First-principles data

* LaY$_4$Cu$_5$ [No. 123]: DFT-r2SCAN La-5d N(E$_F$) per eV per La atom 1.18, La-4f N(E$_F$) per eV per La atom 0.11, Y-4d N(E$_F$) per eV per Y atom 0.71, Cu-3d N(E$_F$) per eV per Cu atom 0.098
* Ca$_5$Y [No. 123]: DFT-r2SCAN Ca-3d N(E$_F$) per eV per Ca atom 0.72, Y-4d N(E$_F$) per eV per Y atom 1.21